Computed values

scandium aluminate (No. 155), substitutional Zn on the Al site, substituted fraction x = 1/8 / DFT (PBEsol) / substitution energy: 5.83 eV
MnVO4 (Pmn21), (100) surface, 5.7 Å film / DFT (PBE) / ionization potential: 5.82 eV
Cd2SSe3Zn2 (No. 6), neutral antisite S on the Se sublattice (site 3 of 3), 32-atom host supercell / HSE06@PBE / calculated widest gap near the Fermi level: 1.777 eV / calculated gap between filled and empty levels: 1.777 eV
rutile VO2 (P42/mnm), (100) surface, 9.1 Å film / DFT (PBEsol) (remark: doubtful) / mean distance to the nearest neighbour: 1.832 Å / distance between the film's outermost nuclei: 8.809 Å / shortest distance between two atoms: 1.749 Å
AgAl3 (No. 65), neutral antisite Ag on the Al sublattice (next to 4 Ag and 8 Al), Ag-rich case, periodic cell with 32 atoms / DFT (PBEsol) / formation energy: -0.18 eV
Br6Cd2CsRb (No. 225) / r2SCAN meta-GGA / calculated band gap: 1.43 eV
Al4CdO8Zn (No. 216) / DFT (PBEsol) / density: 4.888 g/cm³ / mean distance to the nearest neighbour: 1.940 Å / lattice constant a: 8.253 Å / mean distance from Al to its 6 nearest neighbours: 1.933 Å
Al3GaO6 (No. 146), substitutional Si on the Al site (site 1 of 3), substituted fraction x = 1/12 / DFT (PBEsol) / lattice constant a: 4.851 Å / lattice constant c: 13.16 Å / mean distance from the doped site to its 6 nearest neighbours: 1.828 Å / change in volume per atom: 1.096 %
BiMg3 (No. 221), (111) facet, 7.9 Å thick / PBE+D3(BJ) (remark: doubtful) / density of states within about 0.2 eV of the Fermi level: 0.436 states/eV per atom
lanthanum copper oxyselenide (No. 129), (100) facet, 4.0 Å thick / r2SCAN meta-GGA / ionization potential: 4.04 eV
wurtzite indium nitride, substitutional C on the N site, 5.56% C-doped / revPBE+D3(BJ) (remark: doubtful: the moment doesn't fit the electron count, so bands are partly filled on this k-mesh) / net spin moment of the cell: 0.820 μB / largest spin moment on one atom: 0.266 μB
Na3YCl6 (R-3), (11-20) surface, 14.1 Å film / DFT (PBEsol) / electron affinity: 2.47 eV
In2Ga3PAs4 (R3m), (11-20) surface, 4.1 Å film / DFT (PBEsol) / surface energy: 0.51 J/m2
InN4ScY2 (No. 166), (11-20) facet, 5.1 Å thick / DFT (PBE) / mean distance to the nearest neighbour: 2.174 Å / distance between the film's outermost nuclei: 3.456 Å / shortest distance between two atoms: 2.083 Å
fcc gold, (001) facet, 6.1 Å thick / PBE+D3 / density of states within about 0.2 eV of the Fermi level: 0.253 states/eV per atom
In4SbP3 (P-43m), neutral In vacancy, 32-atom cell, from the pure elements / r2SCAN+rVV10 (remark: doubtful: it includes the strain energy of another functional's geometry) / formation energy: 3.22 eV